Calculated properties

Q: What does r2SCAN+rVV10 give for InBr(010) on a Rb$_2$CaH$_4$(001) substrate?
A: The work of separation is 0.301 J/m², the shortest distance across is 2.74 Å and the interface dipole is 1.16 eV.

Q: What does r2SCAN+rVV10 with HSE06 band edges give for a LuTaO$_4$(010)/Si(111) stack?
A: The valence offset (film less substrate) is -3.74 eV and the conduction offset (film less substrate) is 0.850 eV.

Q: What does r2SCAN+rVV10 give for bilayer arsenic (remark: this method failed a lab check: normal stiffness)?
A: The normal stiffness is 24.8 GPa/nm.

Q: What does r2SCAN+rVV10 give for rhombohedral Al$_2$O$_3$(01$\bar{1}$2) on a SiO$_2$(100) [I$\bar{4}$2d] substrate, fit 2?
A: The shortest distance across is 1.58 Å.

Q: What does r2SCAN+rVV10 give for CaSO$_4$(100) on a cubic ZrO$_2$(111) substrate?
A: The work of separation is 0.906 J/m², the shortest distance across is 2.22 Å and the interface dipole is 0.216 eV.

Task: estimate the r2SCAN+rVV10 with HSE06 band edges result for a TaS$_2$(0001) contact to K$_2$Te(111) (remark: this method failed a lab check: a barrier's change between two metals on one substrate).
Answer: electron barrier 2.53 eV and hole barrier 0.248 eV

Task: estimate the G₀W₀@r2SCAN result for SrNiTeO$_6$ (P312).
Answer: computed band gap by G0W0 3.03 eV

Task: estimate the r2SCAN+rVV10 with HSE06 band edges result for Fm-3m ZrO2(111) on P63/mmc Sc2O2S(0001).
Answer: valence offset (film less substrate) -1.28 eV and conduction offset (film less substrate) 0.474 eV